First-principles data

When the Gd3Y13O24 (21-1) surface [No. 5] (terminated by 3 O over 3 O, 3 O, 3 O and GdY5, from the bulk band edges) is calculated with HSE06, the electron affinity is 1.3 eV.
We ran HSE06 on the SrMg5P4 (10-12) surface [No. 164] (terminated by Mg over Mg and P, from the bulk band edges) and found that its electron affinity is 2.1 eV.
We ran HSE06 on the SeS2 (100) surface [No. 1] (terminated by S over S and S, from the bulk band edges) and found that its electron affinity is 3.8 eV.
When the KBi2CuS4 (130) surface [No. 36] (terminated by Cu over K, from the bulk band edges) is calculated with r2SCAN, the electron affinity is 3.4 eV.
We ran r2SCAN+U on the spinel Ni2GeO4 (311) surface (terminated by a half layer of Ni over 4 O, from the bulk band edges) and found that its electron affinity is 3.8 eV.
When the rock-salt TmN (110) surface (terminated by a half layer of TmN over TmN, from the bulk band edges) is calculated with r2SCAN (remark: 4f levels left out), the electron affinity is 3.0 eV.
When the (10-14) surface of GaAl(BO3)2 [R-3] (ending in 2 O over GaAlB2O2, from the bulk band edges) is calculated with HSE06, the electron affinity is 2.2 eV.
We ran HSE06 on the In3AlAs4 (110) surface [No. 215] (terminated by As over 2 In, from the bulk band edges) and found that its electron affinity is 4.3 eV.
When the (112) surface of beta-CrPO4 [Cmcm] (ending in O over O, from the bulk band edges) is calculated with r2SCAN+U, the electron affinity is 5.1 eV.
When the La2CoFeO6 (11-20) surface [No. 148] (terminated by 2 O over O, from the bulk band edges) is calculated with HSE06, the electron affinity is 3.6 eV.
When the Zn3Se2S (010) surface [No. 9] (terminated by Zn2SeS over Zn2SeS, from the bulk band edges) is calculated with r2SCAN, the electron affinity is 3.9 eV.
We ran r2SCAN on the (10-10) surface of LaSiO3F [P-62c] (ending in 2 O over 2 La, from the bulk band edges) and found that its electron affinity is 0.7 eV.
When the La2BiCuS5 (101) surface [No. 62] (terminated by a half layer of S over S, from the bulk band edges) is calculated with HSE06, the electron affinity is 4.5 eV.
When the (110) surface of Bi3FeO6 [Cmc21] (ending in O over Bi, O and Fe, from the bulk band edges) is calculated with r2SCAN+U, the electron affinity is 3.2 eV.
We ran r2SCAN on the Dion–Jacobson RbNdTa2O7 (100) surface [No. 123] (terminated by Ta2O5 over RbNdO2, from the bulk band edges) (remark: 4f levels left out) and found that its electron affinity is 3.4 eV.
We ran r2SCAN on the LiPrO2 (102) surface [No. 14] (terminated by PrO over O, from the bulk band edges) (remark: 4f levels left out) and found that its electron affinity is 0.4 eV.
When the CaSn2O3 (010) surface [No. 62] (terminated by Sn over O, from the bulk band edges) is calculated with HSE06, the electron affinity is 3.0 eV.
We ran HSE06 on the CaBiCuS3 (100) surface [No. 11] (terminated by Cu over S, from the bulk band edges) and found that its electron affinity is 3.1 eV.
When the Ho7PtI12 (11-20) surface [No. 148] (terminated by I over I, from the bulk band edges) is calculated with HSE06 (remark: 4f levels left out), the electron affinity is 3.3 eV.
We ran r2SCAN on the Li2Ta4O11 (01-12) surface [No. 167] (terminated by a half layer of Li over O, from the bulk band edges) and found that its electron affinity is 4.6 eV.
We ran r2SCAN on the LuBiO4 (110) surface [No. 15] (terminated by O over Bi, from the bulk band edges) and found that its electron affinity is 5.3 eV.
When the cubic GeTe (110) surface [No. 225] (terminated by a half layer of GeTe over GeTe, from the bulk band edges) is calculated with HSE06, the electron affinity is 4.0 eV. Experimentally, GeTe (R3m) has an electron affinity of 4.2 eV (2e+20 carriers per cm³, from Al-Al2O3-GeTe junction, tunnelling).
When the (11-23) surface of CaZn3(CO3)4 [R32] (ending in half a plane of O over C (out of ZnC2), Ca, half a plane of O, O, O, half a plane of Zn, C, 2 O, 2 O (out of 3 O) and ZnC2, from the bulk band edges) is calculated with HSE06, the electron affinity is 1.4 eV.
We ran r2SCAN+rVV10 on the antifluorite Rb2O (331) surface [No. 225] (terminated by Rb over O, from the bulk band edges) and found that its electron affinity is 0.3 eV.
When the Ag2Al2TeS3 (110) surface [No. 5] (terminated by S over Al, from the bulk band edges) is calculated with r2SCAN, the electron affinity is 4.1 eV.
We ran HSE06 on the CuCdF4 (100) surface [No. 140] (terminated by 2 F over CuCd, from the bulk band edges) and found that its electron affinity is 4.6 eV.
We ran HSE06 on the Cd3Te2Se (010) surface [No. 9] (terminated by Cd over Te, from the bulk band edges) and found that its electron affinity is 4.4 eV.
We ran r2SCAN+rVV10 on the C18H12Dy2O14 (110) surface [No. 2] (terminated by H (out of HO) over O (out of HO), a half layer of H, H (out of HO), O (out of HO) and 2 C, from the bulk band edges) (remark: 4f levels left out) and found that its electron affinity is 3.7 eV.
We ran r2SCAN+rVV10 on the CH3CoNa3O7P2 (001) surface [No. 11] (terminated by 2 Na over O, from the bulk band edges) and found that its electron affinity is 0.5 eV.
We ran r2SCAN on the In2TeO6 (11-20) surface [No. 150] (terminated by In over 4 O, from the bulk band edges) and found that its electron affinity is 4.9 eV.
We ran r2SCAN on the gamma-MnP4 (001) surface (terminated by P over P and Mn, from the bulk band edges) and found that its electron affinity is 4.6 eV.
We ran HSE06 on the phase II CsNO3 (11-20) surface (terminated by 2 O over O and Cs3N2O, from the bulk band edges) and found that its electron affinity is 1.8 eV.